DFT results

At the DFT-LDA level, Ge substituting for N in AcN [P63mc] (1 in 24) shows an electronic density of states near the Fermi level (within about 0.4 eV) of 0.281 states/eV per atom.
According to GGA-PBE, a phosphorus atom occupying a germanium lattice site in Si4GeC3 [P-43m, cubic] (1-in-4 replacement) has an electronic density of states near the Fermi level (within about 0.4 eV) of 0.048 states/eV per atom.
At the GGA-PBEsol level, neutral lithium at an interstitial site in 1T-TiSe2 (biaxially strained by -3.6% in the (0001) plane, cell of 27 atoms) shows an electronic density of states near the Fermi level (within about 0.4 eV) of 0.366 states/eV per atom.
At the GGA-PBE level, Si substituting for C (site 1 of 2) in Zr3C2 [R3m] (25% Si) (remark: doubtful: the average over energy may be far from the value at the Fermi level itself, and can even change the other way) shows an electronic density of states near the Fermi level (within about 0.4 eV) of 0.615 states/eV per atom.
According to r2SCAN+SOC, Cd substituting for Li in Li2AuP [P63/mmc] (1 in 16) has an electronic density of states near the Fermi level (within about 0.4 eV) of 0.120 states/eV per atom.
At the GGA-PBE level, a neutral germanium monovacancy in Ti4Si3Ge [Fmmm, orthorhombic] (supercell size: 32 atoms) shows an electronic density of states near the Fermi level (within about 0.4 eV) of 0.728 states/eV per atom.
According to vdW-DF-cx, NbTa [Pm-3m, cubic] has an electronic density of states near the Fermi level (within about 0.4 eV) of 1.326 states/eV per atom, a VRH shear modulus G of 49.05 GPa, an isotropic Young's modulus in the Voigt–Reuss–Hill (VRH) scheme of 135.9 GPa, a ΔE_mix vs. Im-3m Nb and Im-3m Ta of -0.860 meV per atom, a Poisson's ratio ν_H in the Hill approximation of 0.386 and a polycrystalline longitudinal elastic wave velocity v_l of 4.534 km/s.
According to r2SCAN meta-GGA, a neutral silicon monovacancy in Ru2YSi2 [I4/mmm, tetragonal] (supercell size: 25 atoms) has an electronic density of states near the Fermi level (within about 0.4 eV) of 0.619 states/eV per atom.